First-principles data

a-HfSiO4, reaction Hf-O + NH3 → Hf-NH2 + H-O of one molecule with one Hf-O bond, at one 1.97 Å bond picked for a low transition state and for a low product, with the attacked Hf bonded to 6 O, and the leaving O to 2 Hf at an angle of 107° to the bond, before the molecule comes
functional: r2SCAN+rVV10
remark: a learned potential made the glass
Bader charge of the attacked Hf: 2.64 e
Bader charge of the leaving O: -1.21 e

a-Hf2Si2O5N2, reaction Hf-O + HF → Hf-F + H-O of one molecule with one Hf-O bond, at one 1.89 Å bond picked as typical, with the attacked Hf bonded to 3 O and 2 N, and the leaving O to 1 Si and 1 Hf at an angle of 157° to the bond, before the molecule comes
functional: r2SCAN+rVV10
remark: a learned potential made the glass
Bader charge of the attacked Hf: 2.54 e
Bader charge of the leaving O: -1.45 e